Computed values

With PBEsol, we obtain for ScIr2Ga [Fm-3m] a bulk modulus of 218 GPa.